DFT (r2SCAN) run on dhcp Y (space group P63/mmc) finished: occupation n_4d per Y atom = 2.0, yttrium 4d band centre (filled states only, Fermi level at zero) = -0.96 eV
DFT (r2SCAN) run on Ca4RhPt (space group C2/c, #15) finished: occupation n_4d per Rh atom = 9.0, rhodium 4d band centre (filled states only, Fermi level at zero) = -1.81 eV, occupation n_5d per Pt atom = 9.6, platinum 5d band centre (filled states only, Fermi level at zero) = -2.96 eV
DFT (r2SCAN) run on Sr2F5 (space group Ibam, #72) finished: occupation n_2p per F atom = 5.6, fluorine 2p band centre (filled states only, Fermi level at zero) = -1.62 eV
DFT (r2SCAN) run on SrY3Ru (space group P63/mmc) finished: occupation n_4d per Y atom = 2.0, yttrium 4d band centre (filled states only, Fermi level at zero) = -1.38 eV, occupation n_4d per Ru atom = 7.5, ruthenium 4d band centre (filled states only, Fermi level at zero) = -2.22 eV